Calculated properties

ωB97X-D3(BJ) predicts that the reactant complex of the gas-phase reaction Si(OCH3)3(CH2CH2CH3) + Si(OH)3(Si(OH)3) → Si(OCH3)2(Si(OH)3)(CH2CH2CH3) + Si(OH)3(OCH3) (singlet; second reactant: a molecular model of an oxygen vacancy, which is an Si-Si bond; surface modeled: silica) has a d(Si–O) for the bond formed by the reaction of 3.73 angstrom and a MBO of the Si–O bond that forms in the reaction of 0.00.

scalar-relativistic ωB97M-V gives an isolated pair of neutral Al and Zr atoms (lowest electronic state found, relative to the separate atoms) (remark: not checked against measurements) an interaction energy ΔE_int at 0.5 Å of 1053.3 eV, an interaction energy ΔE_int at 0.6 Å of 587.5 eV, an interaction energy ΔE_int at 0.7 Å of 354.1 eV, an interaction energy ΔE_int at 0.8 Å of 229.9 eV, an interaction energy ΔE_int at 0.9 Å of 156.2 eV and an interaction energy ΔE_int at 1 Å of 106.4 eV.

RPBE//rev-vdW-DF2 gives an adlayer of CH3O on Si-terminated tetragonal MoSi2(112) (1.24 nm² cell) (remark: not checked against measurements; the surface itself rearranges; may be far too high, as forms that rebuild the surface were set aside) a mean formation energy per adsorbate at 10.5 per nm², referenced to CH₄(g), H₂O(g) and H₂(g) of 1.23 eV, a mean formation energy per adsorbate at 11.3 per nm², referenced to CH₄(g), H₂O(g) and H₂(g) of 1.42 eV and a mean formation energy per adsorbate at 12.9 per nm², referenced to CH₄(g), H₂O(g) and H₂(g) of 2.00 eV.

r2SCAN+rVV10 gives the reaction BuSH → SBu* + H* (by S-H scission; BuSH = butanethiol) on HfO₂ (amorphous, 6.7 surface F per nm²) (1.19 nm² supercell) (remark: one patch of a glass that a learned potential made; the slab has a lower form) a length of the new H-O bond in the product of 1.03 angstrom and a length of the new S-Hf bond in the product of 2.61 angstrom.

RPBE on rescaled r2SCAN geometries predicts that an unsupported 0.78-nm-thick nanosheet with (111) faces, made of ruthenium aluminide in Pm3̄m (ordered array of 6.5 oxygen adatoms per nm² on the upper face of 9 atomic layers ending in aluminum on both sides) (remark: this method missed its lab check on elements' work functions) has an electron work function W, mean of the top and bottom sides of 5.03 eV.

rev-vdW-DF2 gives a 6-atom W cluster on a free monolayer of MoS2, with one top S in 16 missing (lowest form found, unreacted with the surface) (remark: the same calculation in r2SCAN+rVV10 missed its lab check) an excess energy per atom relative to the bulk metal of 2.62 eV and a binding energy per atom relative to free atoms (positive = bound) of 6.11 eV.

r2SCAN meta-GGA gives the 28 Ga atoms in a-In–Ga–Zn–O with cation ratio In:Ga:Zn = 2:2:1 (defect-free, melt-quenched sample 1) (remark: such values missed their lab check; a learned potential made the glass) a site-averaged absolute value of C_Q for ⁷¹Ga (all Ga sites) of 16.7 MHz, a mean absolute ⁷¹Ga quadrupolar coupling constant C_Q over the 21 sites coordinated by 4 O atoms of 16.5 MHz and a mean absolute ⁷¹Ga quadrupolar coupling constant C_Q over the 7 sites coordinated by 5 O atoms of 17.5 MHz.

r2SCAN meta-GGA predicts that body-centered tetragonal indium (remark: not checked against measurements) has a spin-summed Fermi surface area of 41.4 Å⁻², a ⟨v_F⟩ of 17.1 ×10⁵ m/s and a g(E_F), electronic density of states per atom at the Fermi level of 0.402 states/(eV atom).

transition-state theory on rev-vdW-DF2//r2SCAN+rVV10 predicts that the reaction Mo(CO)6 → MoC6O6(CH3)* (in which the surface's Si-C bond parts, with what it took from the surface in brackets) on SiO₂ (amorphous, Si-CH₃ surface density 4.1/nm²) (cell footprint 1.45 nm², gas pressure set to 10 Pa) (remark: this method missed its lab check on sticking probabilities; may include the release of crowding strain; one patch of a glass that a learned potential made; the slab may have a lower form; with estimated vibrations) has a base-10 logarithm of the per-site net rate in s⁻¹ at 150 °C, assuming no competing reactions of -34.6, a base-10 logarithm of the per-site net rate in s⁻¹ at 250 °C, assuming no competing reactions of -27.8, a base-10 logarithm of the per-site net rate in s⁻¹ at 350 °C, assuming no competing reactions of -23.2 and a base-10 logarithm of the per-site net rate in s⁻¹ at 450 °C, assuming no competing reactions of -19.8.

ωB97M-V//ωB97X-D3(BJ) gives gas-phase TiF(OH)⁺ production via e⁻ + TiF(OH)₂ → TiF(OH)⁺ + OH + 2e⁻ (remark: not checked against measurements) a thermodynamic threshold energy at 0 K of 12.36 eV.

r2SCAN+rVV10 predicts that MeNH2 adsorbed on hydroxylated monoclinic ZrO2(-111), with 4.5 bridging OH per nm² (molecular adsorbate, areal density 0.75 nm⁻²) (remark: a bond of the surface opens) has an adsorption-induced deformation energy of the surface of 0.37 eV, an adsorbate preparation energy of 0.02 eV, an adsorbate-slab interaction energy, excluding deformation energies of -1.75 eV and a nonlocal correlation contribution to the adsorption energy (dispersion) of -0.18 eV.

r2SCAN meta-GGA gives PtCd in P4/mmm (r2SCAN structure) a ballistic conductance per unit area across the (001) plane of 0.764 ×10¹⁵ S/m², a ballistic conductance per unit area across the (100) plane of 0.656 ×10¹⁵ S/m², a ballistic conductance per unit area across the (110) plane of 0.599 ×10¹⁵ S/m², a ballistic conductance per unit area across the (101) plane of 0.668 ×10¹⁵ S/m² and a ballistic conductance per unit area across the (111) plane of 0.640 ×10¹⁵ S/m².

PBE0-D3(BJ) gives gaseous P(OMe)3 a shortest P-O bond length (center to ligand) of 1.608 angstrom, a longest phosphorus-oxygen distance from centre to ligand of 1.643 angstrom, an intrinsic atomic orbital (IAO) charge of the central P atom of 1.25 e and a q_Bader(P), central atom of 2.30 e.

PBEsol on rescaled r2SCAN geometries gives an unsupported 1.06-nm-thick nanosheet with (110) faces, made of AlIr in Pm3̄m (thickness: 5 atomic layers, adsorbate: F (ordered, top side only), coverage: 7.9 atoms/nm²) (remark: this method missed its lab check on elements' work functions) an electron work function W, mean of the top and bottom sides of 5.59 eV.

RPBE on r2SCAN+rVV10 geometries predicts that a ferroelectric Pca2_1 Hf₀.₅Zr₀.₅O₂(001) film sandwiched between Ru(0001) electrodes under short-circuit conditions (8 cation planes thick, ordered alloy, hcp Ru strained to fit the film, abrupt single-domain model, polarization counted from cubic fluorite, polarized from bottom to top, with one O vacancy in the outermost layer at the bottom interface, one per 79 Å², neutral cell) (remark: not checked against measurements; the electrode is strained by up to 5.9%) has a defect formation energy of the vacancy (chemical potential from O₂ at 0 K, no correction applied) of 2.92 eV.

ωB97M-V//ωB97X-D3(BJ) gives the gas-phase oxidative addition Pt(CH3)2(cod) + HI → PtH(CH3)2(cod)I (cod: 1,5-cyclooctadiene) an Eckart tunnelling factor κ at 100 °C for the highest TS of 1, an Eckart tunnelling factor κ at 200 °C for the highest TS of 1, an Eckart tunnelling factor κ at 300 °C for the highest TS of 1 and an Eckart tunnelling factor κ at 400 °C for the highest TS of 1.